## RbAcS$_{2}$ [P6$_{3}$/mmc]
HSE06 with spin-orbit coupling results
ΔE$_{g}$ (smallest vertical gap minus band gap, HSE06 with SOC): 0.03 eV
decrease in the HSE06 bandgap on including SOC: 0.02 eV